| crystal | case | functional | remark | result |
|---|---|---|---|---|
| hydroxylated monoclinic ZrO2(-111), with 4.5 bridging OH per nm² | N atom (in C7H12NZr; bonded to 2 C and Zr, and to Zr of the surface) of the adsorbed product of the step O-Zr(C5H5)(NMe2)2* → O-ZrH(C5H5)(NMe2)* + MeN=CH2 (earlier: ZrCp(NMe2)3 binds at O-H and loses NMe2 as HNMe2), coverage 0.75 per nm² | r2SCAN+rVV10 | the product may have lower forms | bond length N-C 1.46 Å; bond length N-Zr 2.21 Å; bond length N-Zr (to the surface) 2.48 Å; height above the adsorbate-free surface's top heavy atom 1.0 Å |
| α-cristobalite-type SiO2(101) with a surface fluorine concentration of 4.9 × 10¹⁸ atoms m⁻² | N atom (bonded to 2 C and Si) of intact adsorbed SiMe2(NMe2)2, θ = 0.61 nm⁻² | r2SCAN+rVV10 | - | bond length N-C 1.45 Å; bond length N-Si 1.71 Å; height above the adsorbate-free surface's top heavy atom 3.1 Å |